Zn/Ge(100)-p(2×2) (single adatom, clean surface with buckled dimers); r²SCAN+rVV10; d(ad–Ge), shortest, most stable site: 2.48 Å; Δz from the clean surface's topmost atom, at the most stable binding site: 0.46 Å; Bader charge at the most stable site: 0.32 e; size of the adatom's Hirshfeld spin moment at its lowest-energy binding site: 0.00 μ_B
ZnO (P63mc) with Nb on 1.39% of the Zn sites (5.9×10²⁰ cm⁻³), periodic array of neutral dopants, at the undoped r2SCAN lattice, site symmetry m, no spin-orbit coupling; DFT-r2SCAN (remark: not checked against measurements; another form is close in energy, and other methods may prefer it); ⟨E⟩ − E_VBM of the lowest minority-spin Nb d conduction-band level: 3.23 eV; onset of the lowest minority-spin Nb d-derived states in the conduction band above the VBM: 3.11 eV; E_top − E_VBM of the lowest minority-spin Nb d resonance in the conduction band: 3.32 eV; occupation of the lowest Nb d level in the conduction band in the minority-spin channel: 0.0 %; Nb-projected weight of the lowest spin-minority Nb d state in the conduction band: 68 %